Computed values

At the r2SCAN meta-GGA level, rhodium metal [Fm-3m, #225] (under a constant hydrostatic tension of 2 GPa, in tension along [100], other stresses relaxed, stress and strain counted from the hydrostatic state) (remark: run without spin, though a magnetic state lies lower at the highest stress) shows a strain perpendicular to both the pulling direction and [010] at 1% axial extension of -0.3 %, a strain perpendicular to both the pulling direction and [010] at 2.5% axial extension of -0.7 %, a strain perpendicular to both the pulling direction and [010] at 5% axial extension of -1.3 %, a strain perpendicular to both the pulling direction and [010] at 7.5% axial extension of -1.9 % and a strain perpendicular to both the pulling direction and [010] at 10% axial extension of -2.4 %.
At the transition-state theory on r²SCAN-D4//PBE0-D3(BJ) level, the gas-phase reaction SiCl3(NHiPr) → SiHCl3 + HN=CMe2 (remark: not checked against measurements) shows a log10 of the HPL rate constant k∞ in s⁻¹ at 200 °C of -16.3, a log10 of the HPL rate constant k∞ in s⁻¹ at 300 °C of -11.2 and a log10 of the HPL rate constant k∞ in s⁻¹ at 400 °C of -7.6.
At the ωB97M-V//ωB97X-D3(BJ) level, the gas-phase dissociative ionization e⁻ + Ni(allyl)2 → Ni(allyl) + allyl⁺ + 2 e⁻ (remark: not checked against measurements) shows a thermodynamic energy threshold E_thr at 0 K of 11.27 eV.
At the RPBE//rev-vdW-DF2 level, CH2CHCH2 on Co/Si-terminated CoSi(100) with 8.5 preadsorbed SiCl per nm² (1.17 nm² cell) (remark: the same calculation in rev-vdW-DF2 missed its lab check on clean surfaces; the program warned about an electronic state; an adsorbed state may be short-lived; the search may have missed a lower arrangement of the layer) shows a formation energy (reference species: CH4(g), H2(g)) of 4.61 eV.
At the HSE06 on r²SCAN geometries level, the threading mixed (a+c) dislocation in indium(III) nitride [P6_3mc, #186] (Burgers vector 1/3⟨11-23⟩, line along [0001], glide plane (1-100), lowest core structure found, dipole array with cores 19 Å apart) (remark: this method missed its lab check; the cell has little or no gap, so it may not be converged) shows a highest occupied level relative to the bulk VBM, over both cores (bulk band gap 0.68 eV) of 0.34 eV and a lowest unoccupied level relative to the bulk VBM (over both cores, bulk band gap 0.68 eV) of 0.53 eV.
At the ωB97X-D3(BJ) level, gaseous SiCl2⁻ (doublet, anion of: silicon dichloride) shows a stockholder (Hirshfeld) charge on Si of -0.29 e, a Hirshfeld (stockholder) charge of each Cl atom of -0.35 e, a Hirshfeld atomic spin population of silicon of 0.83 and a Hirshfeld spin on each Cl of 0.08.
At the LAK + Boltzmann transport with a constant mean free path level, YNb6Sn6 [P6/mmm, #191] (r2SCAN structure) (remark: not checked against measurements) shows an orbital MR (B ⊥ I, Bλ = 100 T nm, three-axis average) of 4.5 %, an orbital MR (B ⊥ I, Bλ = 1000 T nm, three-axis average) of 54 %, an orbital Δρ∥/ρ0 averaged over three axes at Bℓ = 100 T·nm of 2.0 % and an orbital Δρ∥/ρ0 averaged over three axes at Bℓ = 1000 T·nm of 19 %.
According to r2SCAN meta-GGA, Ru2Al3 [I4/mmm] (Os2Al3-type structure, in tension along [001], other stresses relaxed) has a volume strain εV in tension at ε = 1% of 0.5 %, a volume strain εV in tension at ε = 2.5% of 1.2 %, a volume strain εV in tension at ε = 5% of 2.4 %, a volume strain εV in tension at ε = 7.5% of 3.7 %, a volume strain εV in tension at ε = 10% of 4.9 % and a volume strain εV in tension at ε = 12.5% of 6.3 %.
At the a collision-limit estimate on PBE0-D3(BJ) level, the gas-phase reaction WI2 → WI + I (remark: not checked against measurements) shows an upper-limit estimate of log10(k∞ / s⁻¹) at T = 200 °C of -17.9, an upper-limit estimate of log10(k∞ / s⁻¹) at T = 300 °C of -12.0 and an upper-limit estimate of log10(k∞ / s⁻¹) at T = 400 °C of -7.9.
According to r2SCAN meta-GGA, a chromium interstitial in ordered In0.125Al0.875N [Cm, #8] (an ordered alloy) has a r_min(Cr–N), charge state q = +3 of 1.99 Å and a r_min(Cr–N), charge state q = 0 of 2.16 Å.
At the HSE06 on r²SCAN+rVV10 geometries level, α-PbO2-type TiO2 with 1 Y for Ti and 1 V for Ti in 8 formula units (lowest arrangement found, stress-free) (remark: the same calculation in r2SCAN+rVV10 missed its lab check; functionals give different forms of the rutile cell; the α-PbO2-type cell is partly reconstructed; these methods wrongly put other TiO2 phases below rutile; the α-PbO2-type cell's phonons weren't tested) shows an energy difference ΔE relative to the rutile structure of -26.3 meV per formula unit.
According to PBE0-D3(BJ)//ωB97X-D3(BJ), the gas-phase ion-pair formation e⁻ + WO(OMe) → W(OMe)⁺ + O⁻ + e⁻ (remark: not checked against measurements) has a thermodynamic energy threshold E_thr at 0 K of 13.20 eV.